Calculated properties

formula & symmetry & method & shear modulus [GPa] & Young's modulus [GPa] & Poisson ratio & density [g/cm³] & hydrostatic bulk modulus [GPa] & universal anisotropy index \\
\hline
C₈H₈HoNO₉ & P-1 & r²SCAN+rVV10 & 11.8 & 31.7 & 0.35 & 2.65 & 31.7 & 7.2 \\
CsC₂N₂I₃ & Pmmn & r²SCAN+rVV10 & 4.7 & 12.2 & 0.31 & 3.87 & 10.4 & 2.0 \\
TiNiPtGa & I-4m2 & r2SCAN meta-GGA & 71.8 & 191 & 0.33 & 11.1 & 192 & 0.48 \\
AuScTe₂ & P-42₁m & r²SCAN+rVV10 & 26.3 & 68.4 & 0.30 & 8.05 & 57.9 & 0.87 \\